CaCoRuAs2 in I-4m2 / DFT (r2SCAN) / number of 3d electrons per cobalt atom in filled states: 8.0 / E_F-referenced center of mass of the occupied Co 3d partial DOS: -1.78 eV / number of 4d electrons per ruthenium atom in filled states: 7.5 / E_F-referenced center of mass of the occupied Ru 4d partial DOS: -3.00 eV / number of 4s electrons per arsenic atom in filled states: 1.7 / E_F-referenced center of mass of the occupied As 4s partial DOS: -12.12 eV
Tl2PaSbO6 in Fm-3m / r2SCAN shifted to the HSE06 gap / photon energy at which the direct absorption coefficient reaches 10 μm⁻¹: 3.70 eV / direct contribution to the absorption coefficient at 589 nm: 0.00 per μm / photovoltaic efficiency limit of a 0.5 μm film from direct optical transitions: 1.9 %
SrPd2Al9 in I41/amd / DFT (r2SCAN) / elastic constant C11: 139 GPa / elastic constant C12: 78.9 GPa / elastic constant C13: 72.5 GPa / elastic constant C33: 113 GPa / elastic constant C44: 30.1 GPa / elastic constant C66: 67.4 GPa
Bi7O6F9 in Aem2 / DFT (r2SCAN) / energy above the ground-state hull: 50 meV atom⁻¹ / E_coh per atom: 3.89 eV per atom / ρ_calc: 8.32 g/cm3 / formation enthalpy with spin-orbit coupling: -1.868 eV per atom